Formula  Space group  Functional  Remark  Magnetic moment [μ_B/atom]
Zr6RuOs2  I4/mmm  r2SCAN  -  0.0
HfTa2N  P4/nmm  r2SCAN  -  0.0
MgAl(BO3)(CO3)  P2/c  r²SCAN+rVV10  -  0.0
ordered Hf0.5Ti0.5Os  Fm-3m  r2SCAN  -  0.0
NiPtRh2O6  R3  r²SCAN+U  the magnetic order is undecided  0.2
W3B2C  Cmcm  r²SCAN+D4  -  0.0
KNa2PO4  Pna21  PBEsol  -  0.0
Pb4PoTe3  Pm-3m  r²SCAN+rVV10  -  0.0
CoNi3Be4  Im-3m  r2SCAN  -  0.0
MgTcRuB2  Pmc21  PBEsol  -  0.0
Cu3Ga  I4/mmm  PBEsol  -  0.0
LiMg8Cu8Sn4Ge4  F-43m  r²SCAN+rVV10  -  0.0